Simulation summary

1. C2H6 adsorbed on Si-terminated HfSi(210) (axes b < c < a): rev-vdW-DF2 (remark: this method missed its lab check) adsorption energy (negative values indicate binding) -0.42 eV, formation energy referenced to gas-phase CH4 and H2 0.29 eV
2. clean Cu2O(111) with adsorbed ZrCl4, molecular adsorption, coverage 0.81 nm⁻²: rev-vdW-DF2//r2SCAN+rVV10 (remark: not checked against measurements; partly dissociated, with a bond stretched by over 18%; the gap nearly closes, so it's sensitive to the cell and method; a bond of the surface opens) E_ads (negative for stable adsorption) -3.35 eV
3. CH3(ads) on CoSi2(110) with Co/Si termination: RPBE//rev-vdW-DF2 (remark: the same calculation in rev-vdW-DF2 missed its lab check) adsorption energy (negative values indicate binding) -1.82 eV, formation energy referenced to gas-phase CH4 and H2 0.56 eV
4. ZrCl4 adsorbed on bare RuAl(110), coverage 1.00 per nm², intact: vdW-DF2 (remark: the same calculation in r2SCAN+rVV10 missed its lab check) E_ads (negative for stable adsorption) -1.47 eV
5. CH3C(CH2)OH* on Mo(110): RPBE//rev-vdW-DF2 (remark: the same calculation in rev-vdW-DF2 missed its lab check) adsorption energy (negative values indicate binding) -0.69 eV, E_f [CH4(g)/H2O(g)/H2(g) reference] 3.03 eV
6. HF adsorbed on bare diamond(100), with symmetric dimers (2×1), coverage 0.99 per nm², intact: HSE06-D3//r2SCAN+rVV10 (remark: the same calculation in r2SCAN+rVV10 missed its lab check) E_ads (negative for stable adsorption) -0.16 eV
7. WF6 adsorbed on the α-quartz SiO2 (0001) surface (9.7 geminal silanols nm⁻²), molecular adsorption, coverage 0.70 nm⁻²: RPA@PBEsol//r2SCAN+rVV10 (remark: not checked against measurements) E_ads (negative for stable adsorption) -0.23 eV
8. SiH4 adsorbed on fluorinated β-Ga2O3(010), with 2.9 terminal F and 8.7 bridging F per nm², coverage 0.73 per nm², intact: rev-vdW-DF2//r2SCAN+rVV10 (remark: not checked against measurements; the surface is metastable, as it has a lower form) E_ads (negative for stable adsorption) -0.53 eV
9. BF3 adsorbed on a freestanding MoS2 monolayer with one S vacancy per 16 top-layer S sites, molecular adsorption, coverage 0.72 nm⁻²: RPBE-D3//r2SCAN+rVV10 (remark: not checked against measurements) E_ads (negative for stable adsorption) -0.19 eV
10. CH3C(CH2)OH* on Ir(211): RPBE//rev-vdW-DF2 (remark: the same calculation in rev-vdW-DF2 missed its lab check) adsorption energy (negative values indicate binding) -1.01 eV, E_f [CH4(g)/H2O(g)/H2(g) reference] 2.71 eV
11. Zr(NEtMe)4 adsorbed on amorphous Si3N4 with 4.3 NH2 and 4.3 NH per nm², molecular adsorption, coverage 0.43 nm⁻²: RPBE-D3//r2SCAN+rVV10 (remark: not checked against measurements; one small patch, and a learned potential made the glass; the surface is metastable, as it has a lower form; a bond of the surface opens) E_ads (negative for stable adsorption) -1.77 eV
12. Mg(EtCp)2 adsorbed on hydroxylated α-Al2O3(0001), with 15.3 bridging OH per nm², molecular adsorption, coverage 0.73 nm⁻²: RPBE-D3//r2SCAN+rVV10 (remark: not checked against measurements; partly dissociated, with a bond stretched by over 18%) E_ads (negative for stable adsorption) -1.60 eV
13. N2O on Si(100)-(2×1) where every dimer carries one OH on one atom and one H on the other, the OH always on the same side of the row, molecular adsorption, coverage 0.85 nm⁻²: RPBE-D3//r2SCAN+rVV10 (remark: not checked against measurements; at best metastable, as a reacted form is lower in r2SCAN+rVV10) E_ads (negative for stable adsorption) -0.21 eV
14. chd adsorbed on Mo/N-terminated β-Mo2N(001), chd: 1,3-cyclohexadiene: RPBE//rev-vdW-DF2 (remark: the same calculation in rev-vdW-DF2 missed its lab check) adsorption energy (negative values indicate binding) -1.05 eV, formation energy referenced to gas-phase CH4 and H2 6.21 eV
15. GaCl3 adsorbed on hydroxylated monoclinic ZrO2(-111) with 4.5 × 10¹⁴ bridging OH per cm², molecular adsorption, coverage 0.75 nm⁻²: ωB97M-V//r2SCAN+rVV10 (remark: not checked against measurements; counts from the monomer, though the vapour can be largely dimers; a bond of the surface opens) E_ads (negative for stable adsorption) -2.97 eV
16. CoCp2 adsorbed on hydroxylated monoclinic HfO2(-111), with 2.3 terminal OH, 2.3 bridging OH and 2.3 H2O per nm², molecular adsorption, coverage 0.76 nm⁻²: r2SCAN+rVV10 (remark: not checked against measurements) E_ads (negative for stable adsorption) -0.84 eV
17. HCOOH adsorbed on NH2/NH3-terminated AlN(0001), 3 NH2 and 1 NH3 per 4 top Al atoms, molecular adsorption, coverage 1.00 nm⁻²: r2SCAN+rVV10 (remark: not checked against measurements; the slab has an unscreened polarization field; at best metastable, as a reacted form is lower in r2SCAN+rVV10) E_ads (negative for stable adsorption) -0.64 eV
18. TiCl4 adsorbed at the bare (001) face of monoclinic WO3, molecular adsorption, coverage 0.92 nm⁻²: HSE06-D3//r2SCAN+rVV10 (remark: not checked against measurements) E_ads (negative for stable adsorption) -1.09 eV
19. Mo(NMe2)4 adsorbed on Ru(0001), with a quarter layer of O in hcp hollows (2×2), molecular adsorption, coverage 0.99 nm⁻²: vdW-DF2 (remark: not checked against measurements; partly dissociated, with a bond stretched by over 18%) E_ads (negative for stable adsorption) -1.84 eV
20. HCl adsorbed on fluorinated hexagonal La2O3(0001), with 15.0 F per nm², molecular adsorption, coverage 0.83 nm⁻²: RPBE-D3//r2SCAN+rVV10 (remark: not checked against measurements; one of several forms of this termination; the surface is metastable, as it has a lower form; at best metastable, as a reacted form is lower in r2SCAN+rVV10) E_ads (negative for stable adsorption) -0.27 eV
21. SiH(NMe2)3 adsorbed on 4H-SiC(0001), with one OH on each top Si atom, molecular adsorption, coverage 1.02 nm⁻²: RPBE-D3//r2SCAN+rVV10 (remark: not checked against measurements; an idealized termination) E_ads (negative for stable adsorption) -0.57 eV
22. SiI4 on clean anatase TiO2(101), molecular adsorption, coverage 0.86 nm⁻²: ωB97M-V//r2SCAN+rVV10 (remark: not checked against measurements; at best metastable, as a reacted form is lower in r2SCAN+rVV10) E_ads (negative for stable adsorption) -1.12 eV
23. CO2 adsorbed on the clean p(2×2) Si0.5Ge0.5(100) surface with buckled dimers, molecular adsorption, coverage 0.82 nm⁻²: r2SCAN+rVV10 (remark: this method missed its lab check; one random arrangement of the alloy) E_ads (negative for stable adsorption) -0.76 eV
24. PtF6 adsorbed on Si-terminated PtSi(011) (axes b < a < c): rev-vdW-DF2 (remark: this method missed its lab check; some starts fell apart, so it may be short-lived) adsorption energy (negative values indicate binding) -6.41 eV, E_form (ref. Pt(s), HF(g), H2(g)) 2.16 eV
25. C2H4 adsorbed on bare Pt(111), coverage 0.94 per nm², intact: rev-vdW-DF2 (remark: the same calculation in r2SCAN+rVV10 missed its lab check) E_ads (negative for stable adsorption) -1.46 eV
26. cyclo[CH(SiI3)CHCHCHCH] adsorbed on Si-terminated hexagonal MoSi2(10-11): r2SCAN+rVV10//rev-vdW-DF2 (remark: the same calculation in rev-vdW-DF2 missed its lab check) adsorption energy (negative values indicate binding) -1.78 eV, ΔEf [HI(g)/SiH4(g)/CH4(g)/H2(g) reference] 2.72 eV
27. HCl on hydroxyl-covered rutile SnO2 (110) with μ1-OH and bridging OH densities of 4.7 and 4.7 nm⁻², respectively, molecular adsorption, coverage 0.78 nm⁻²: rev-vdW-DF2//r2SCAN+rVV10 (remark: not checked against measurements; depends on the slab's thickness; at best metastable, as a reacted form is lower in r2SCAN+rVV10) E_ads (negative for stable adsorption) -0.47 eV
28. GeH4 adsorbed on bare Al(111), coverage 0.91 per nm², intact: rev-vdW-DF2 (remark: the same calculation in r2SCAN+rVV10 missed its lab check) E_ads (negative for stable adsorption) -0.21 eV
29. CO(ads) on clean Ni(111), molecular adsorption, coverage 1.20 nm⁻²: vdW-DF2 (remark: the same calculation in r2SCAN+rVV10 missed its lab check) E_ads (negative for stable adsorption) -1.23 eV
30. SiCl3F adsorbed on the (10-12) facet of NbSi2 with Si as the terminating layer: rev-vdW-DF2 (remark: this method missed its lab check) adsorption energy (negative values indicate binding) -0.39 eV, ΔEf [HF(g)/SiH4(g)/HCl(g)/H2(g) reference] -4.03 eV
31. WOCl* on Si-terminated t-WSi2(112): r2SCAN+rVV10//rev-vdW-DF2 (remark: the same calculation in rev-vdW-DF2 missed its lab check) adsorption energy (negative values indicate binding) -6.28 eV, ΔEf [W(s), HCl(g), H2O(g), H2(g) reference] -2.22 eV
32. GaN(10-10) surface bearing one OH per topmost Ga and one H per topmost N plus adsorbed atomic fluorine, surface coverage 1.01 /nm²: r2SCAN+rVV10 (remark: not checked against measurements; a bond of the surface opens) E_ads (negative for stable adsorption) -1.99 eV, binding energy relative to ½ F2 (negative = more stable than ½ F2) -1.13 eV